At the DFT (LDA) level, MnS (Cmc21) (-0.75% uniaxial strain along [100]) shows a magnetic moment of 0.00 μB per atom. According to revPBE, tetragonal V-Cr-Co compound VCr5Co4 (No. 123) has a magnetic moment of 1.11 μB per atom. According to r²SCAN+rVV10, hexagonal CrWN2 (chromium tungsten nitride) (No. 187) (-1.5% (0001) biaxial strain) has a magnetic moment of 0.42 μB per atom. According to DFT (LDA), rhombohedral K2MoCl3Br3 (No. 160) (ε_[0001] = -2.25%, uniaxial) has a magnetic moment of 0.22 μB per atom. According to SCAN, monoclinic Ti3VO8 (titanium vanadium oxide) (No. 12) (shear strain of +5.4% between the [010] and [100] directions) has a magnetic moment of 0.08 μB per atom. According to DFT-PBEsol, CoPd3 (P4/mmm) (at 8 GPa) has a magnetic moment of 0.71 μB per atom. As measured, CoPd3 (phase not stated) at ambient pressure has a saturation moment per atom of 0.84 μB. At the DFT (r2SCAN) level, orthorhombic MgNiF4 (magnesium nickel fluoride) (No. 65) shows a magnetic moment of 0.33 μB per atom. According to DFT-PBE, tetragonal MnMg2S3 (manganese magnesium sulfide) (No. 119) has a magnetic moment of 0.00 μB per atom. At the PBE+U level, tetragonal Sr5Fe2WO10 (strontium iron tungsten oxide) (No. 139) shows a magnetic moment of 0.00 μB per atom. According to DFT-PBEsol, cubic Mn-Zn compound MnZn (No. 221) (lattice parameters set to AgZn values) has a magnetic moment of 1.75 μB per atom. According to rev-vdW-DF2, monoclinic MoVTi2Se8 (molybdenum vanadium titanium selenide) (No. 10) (lattice parameters set to MoVSn2Se8 values) has a magnetic moment of 0.24 μB per atom. At the DFT-PBEsol level, CoAlF5 (Immm) shows a magnetic moment of 0.43 μB per atom. According to DFT-PBE, trigonal FeCoO2 (iron cobalt oxide) (No. 164) has a magnetic moment of 1.72 μB per atom. According to DFT-PBEsol, tetragonal Fe-Pt-Ni compound Fe5Pt3Ni2 (No. 123) has a magnetic moment of 1.59 μB per atom. According to DFT (LDA), hexagonal FeBC (No. 187) has a magnetic moment of 0.88 μB per atom. At the DFT-PBEsol level, monoclinic SbFeO2F2 (No. 15) (+1% (100) biaxial strain) shows a magnetic moment of 0.00 μB per atom.